Calculated properties

[DFT (r2SCAN)] Au (space group Fm-3m, cubic), pure shear stress on the (001) plane in the [110] direction (remark: past the first instability in r2SCAN): bond length d of the most stretched Au–Au pair at a shear strain of 10.5% = 3.061 Å, bond length d of the most stretched Au–Au pair at a shear strain of 12.2% = 3.088 Å, bond length d of the most stretched Au–Au pair at a shear strain of 14% = 3.116 Å, bond length d of the most stretched Au–Au pair at a shear strain of 15.8% = 3.143 Å, bond length d of the most stretched Au–Au pair at a shear strain of 17.5% = 3.171 Å